{"formula": "YNiAl", "sg": "P-62m, hexagonal", "case": "r2SCAN-relaxed structure", "xc": "HSE", "G/A (ballistic) across (0001) [×10¹⁵ S/m²]": 0.751, "G/A (ballistic) across (10-10) [×10¹⁵ S/m²]": 0.455, "G/A (ballistic) across (11-20) [×10¹⁵ S/m²]": 0.460, "G/A (ballistic) across (10-11) [×10¹⁵ S/m²]": 0.733}
{"formula": "CdTe", "sg": "F-43m, cubic", "case": "shear displacement of 1/2[1-10] across the (110) slip plane", "xc": "HSE06 on r2SCAN geometries", "remark": "not checked against measurements", "γ_us (normal relaxation only) [mJ/m²]": 589}
{"formula": "clean Ru(0001)", "case": "reaction [C2H3O2]* + RuCp2 → C5H5* + [C2H3O2]Ru(C5H5)* (RuCp2 = bis(cyclopentadienyl)ruthenium) at a full inhibitor layer of acetic acid (bound by AcOH → C2H3O2* + ½ H2; 7.6 per nm²), in-plane cell area 1.57 nm²", "xc": "r2SCAN+rVV10", "remark": "not checked against measurements; from a constrained structure, not a true saddle", "E_TS − E(separated reactants) [eV]": 5.70, "reaction barrier from the adsorbed state [eV]": 6.08}
{"formula": "alpha-quartz SiO2", "sg": "P3221", "case": "Pd on Si's site, in its lowest form at each charge", "xc": "HSEsol", "remark": "the supercell may bias an open shell's anisotropy; not checked against measurements", "min eig(P_ij), elastic dipole tensor, q = -1, E_F − E_VBM = 0 (positive for expansion) [eV]": 1.4, "middle eigenvalue of the elastic dipole tensor, charge state -1, E_F at the valence band maximum (positive for lattice expansion) [eV]": 1.8, "largest eigenvalue of the defect force-dipole tensor at charge -1, with the Fermi level at the valence band edge (positive when the defect expands the lattice) [eV]": 10.0}
{"formula": "polar orthorhombic HfO2 (space group 29) with a cation-site Sn fraction of 12.5%", "case": "fully relaxed, one Hf28Sn4O64 SQS, uniform switching through the tetragonal P4_2/nmc structure", "xc": "GGA-PBEsol", "remark": "not checked against measurements; the tetragonal structure is no minimum here, so the path may pass by others", "polarization switching barrier [meV per formula unit]": 70.3, "relative energy of the reversed state (initial state = 0, dopants not redistributed) [meV per formula unit]": 0.0, "P_sp (half the switching charge along c) [μC cm⁻²]": 51.0}
{"formula": "wurtzite ZnO", "sg": "P6_3mc, hexagonal", "case": "P substituting for O (P_O), charge 0, spin 1/2, about C1 symmetry, nucleus: Zn with 3 O at 1.95 to 1.98 Å and 1 P at 2.29 Å, 2.29 Å from the atom with the most spin", "xc": "HSE", "remark": "the isotropic part lacks core polarization", "smallest-magnitude principal value of the ⁶⁷Zn hyperfine tensor [MHz]": 2.70, "⁶⁷Zn principal hyperfine coupling constant (intermediate in magnitude) [MHz]": 5.08, "largest-magnitude principal value of the ⁶⁷Zn hyperfine tensor [MHz]": 20.4}
{"formula": "clean Cu(111)", "case": "reaction Hf(NMe2)4 → Hf(NMe2)3* + NMe2* (Hf(NMe2)4 = tetrakis(dimethylamido)hafnium) at a full inhibitor layer of butanethiol (bound by BuSH → C4H9S* + ½ H2; 6.1 per nm²), 10 Pa gas pressure, 1.48 nm² cell", "xc": "transition-state theory on rev-vdW-DF2//r2SCAN+rVV10", "remark": "not checked against measurements; a surface atom is drawn up, over an unknown barrier; from a constrained structure, not a true saddle; its electronic state is in doubt; the final products' energy is unknown; with estimated vibrations", "common logarithm of the net per-site reaction rate in s⁻¹ at 150 °C, competition from other reactions ignored": -47.0, "common logarithm of the net per-site reaction rate in s⁻¹ at 250 °C, competition from other reactions ignored": -39.0, "common logarithm of the net per-site reaction rate in s⁻¹ at 350 °C, competition from other reactions ignored": -33.6}
{"formula": "chlorine substituting for oxygen in amorphous InGaZnO4 with a low density of 4.75 g/cm³", "case": "where the host O had one 2.06 Å bond to Zn and two bonds to In of 2.07 and 2.09 Å", "xc": "HISS", "remark": "a learned potential made the glass; not checked against measurements; one site in one model", "O vacancy filling energy relative to ½Cl2 (q = 0 empty, q = +1 filled, E_F at the CBM, negative if exothermic) [eV]": -1.39, "O vacancy filling energy relative to ½Cl2 (q = +2 empty, q = +1 filled, E_F at the CBM, negative if exothermic) [eV]": -3.13}